Calculated properties

gaseous P(NCO)3, name: tris(isocyanato)phosphine
functional: binary-encounter-Bethe (BEB) theory on G0W0 levels//ωB97X-D3(BJ)
remark: not checked against measurements
total electron-impact ionization cross section at 100 eV: 16.2 Å²
total electron-impact ionization cross section at 200 eV: 13.7 Å²
total electron-impact ionization cross section at 500 eV: 8.42 Å²
total electron-impact ionization cross section at 1000 eV: 5.21 Å²

clean InSb(110) surface, reaction H2O(g) → OH* + H* (dissociative adsorption; OH goes to the In atom and H to the Sb atom) at two bonded surface atoms (bare In and bare Sb), 1.80 nm² cell
functional: r²SCAN+rVV10
length of the new O-In bond in the product: 2.01 Å
length of the new H-Sb bond in the product: 1.75 Å